First-principles data

Compound & Symmetry & Case & Method & Remark & Result \\
\hline
Al-terminated θ-CuAl$_{2}$(001) slab with one B-for-Al substitution in its top atomic layer & - & B moves off-site on relaxation & rev-vdW-DF2 & this method missed its lab check on pure metals; reference state: run without spin, though it may be magnetic & energy of segregation from the corresponding site 4.7 Å deep to this site (negative if favorable) -0.61 eV \\
aqueous reaction HF + H16Si10 (SMILES [SiH2]1[SiH]2[SiH2][SiH]3[SiH2][SiH]1[SiH2][SiH]([SiH2]2)[SiH2]3) → H15FSi10 (SMILES F[SiH]1[SiH]2[SiH2][SiH]3[SiH2][SiH]([SiH2]2)[SiH2][SiH]1[SiH2]3) + H2 & - & pure water as a continuum only, non-dissociated solutes at 1 mol/L & ωB97M-V/SMD//B3LYP-D4 & checked against only a few measurements; the continuum hydrates HF too weakly & G(products) − G(reactants) at 25 °C -75.1 kJ/mol; ΔE$_{elec}$ of reaction -72.4 kJ/mol \\
hydroxylated α-Al2O3(0001), with 15.3 bridging OH per nm² & - & reaction O-H* + Mo(NtBu)2(NMe2)2 → O-Mo(NtBu)2(NMe2)* + HNMe2 (first ligand exchange), 1.37 nm² cell & HSE06-D3(BJ)//r2SCAN+rVV10 & r2SCAN+rVV10 missed its lab check on barriers; includes a rearrangement after desorption & overall energy barrier including desorption (largest rise from any state to a later one) 0.82 eV \\
H$_{2}$ adsorbed at the bare ($\bar{1}$11) face of monoclinic ZrO$_{2}$ & - & molecular adsorption, coverage 0.75 nm⁻² & r2SCAN+rVV10 & - & substrate deformation energy E$_{def}$,sub 0.01 eV; adsorbate preparation energy 0.00 eV; interaction energy (E$_{int}$) of the distorted fragments, adsorbate and surface -0.20 eV; E$_{ads}$,nl (nonlocal dispersion part of the adsorption energy) -0.06 eV; zero-point energy change upon adsorption (ΔZPE) 0.10 eV; highest adsorbate harmonic frequency 4280 cm^-1 \\
V2IrB2 & Pnnm & r2SCAN structure, axes c < a < b & r2SCAN + spin-orbit coupling & - & (ρ₀λ)_a, constant mean free path 23.4 ×10⁻¹⁶ Ω m²; resistivity–mean free path product for transport along b, constant-λ approximation 17.6 ×10⁻¹⁶ Ω m²; ρλ along the c axis at constant λ 10.1 ×10⁻¹⁶ Ω m²; resistivity times electron mean free path (same λ for all states, from the directional mean of the conductivity) 15.1 ×10⁻¹⁶ Ω m² \\
one Li adatom on freestanding intact graphene with the in-plane lattice expanded by 4% biaxially & - & adsorbed state, 72-atom supercell of the sheet & r2SCAN+rVV10 & - & work function on the side with the atom 3.36 eV \\
gas-phase reaction Ti(NEt2)4 + H2 → TiH(NEt2)3 + HNEt2 & - & - & ωB97M-V//PBE0-D3(BJ) & not checked against measurements & enthalpy of activation, ΔH‡, at T = 298 K for a single step, with separated reactants as the zero of enthalpy 117.3 kJ/mol; Gibbs free energy of activation at 298 K and 1 bar (one step, relative to separated reactants) 158 kJ/mol; Gibbs free energy of activation at 500 K and 1 bar (one step, relative to separated reactants) 186 kJ/mol; Gibbs free energy of activation at 700 K and 1 bar (one step, relative to separated reactants) 215 kJ/mol \\
polar orthorhombic (Pca21) HfO$_{2}$ with Be on 9.38% of the cation sites and compensating vacancies on 4.69% of the O sites & - & zero stress, single Hf$_{29}$Be$_{3}$O$_{61}$ SQS, single domain, axis 1 ∥ long axis, axis 3 ∥ P (fluorite reference) & r2SCAN+rVV10 & not checked against measurements; the polar phase is strongly distorted; a more distorted form of the stress-free polar phase is lower & elastic stiffness constant C$_{11}$ 338 GPa; elastic stiffness constant C$_{22}$ 376 GPa; elastic stiffness constant C$_{33}$ 376 GPa; elastic stiffness constant C$_{23}$ 121 GPa; elastic stiffness constant C$_{13}$ 113 GPa; elastic stiffness constant C$_{12}$ 124 GPa \\